Simulation summary

Sc4Ru3Pd (space group P4/mmm), neutral Pd monovacancy, 32-atom cell, from the pure elements; HSE06 (remark: doubtful: it includes the strain energy of another functional's geometry); energy of formation: 2.76 eV
full-Heusler MnRu2Sb, Co on the Mn site, 1 in 8; PBEsol; substitution energy: 0.77 eV
TaPt2Se3Te3 (space group Cm), (010) slab, 5.8 Å film; SOGGA; WF: 4.86 eV
Ta3ReS6Se2 (space group Cm); r2SCAN+D3(BJ)-ATM; DOS near EF (about ±0.4 eV): 0.339 states/eV per atom
BaCaAu2 (space group Fm-3m); HSE06 (remark: doubtful: it includes the strain energy of another functional's geometry); ΔHf: -0.63 eV atom⁻¹
Ag2NiAlTe4 (space group C2); PBEsol+DMFT; highest long-lived on-site d-electron moment in the paramagnetic (PM) phase: 0.267 Bohr magnetons; highest instantaneous on-site magnetic moment of the d electrons: 1.037 Bohr magnetons; quasiparticle mass enhancement: 1.315
HfTaAg (space group P4/nmm), Zr on the Ta site, 1 in 8; HSE06; substitution energy: 0.32 eV
Ti6ZnAs2 (space group P31m); r2SCAN+SOC; DOS near EF (about ±0.4 eV): 0.706 states/eV per atom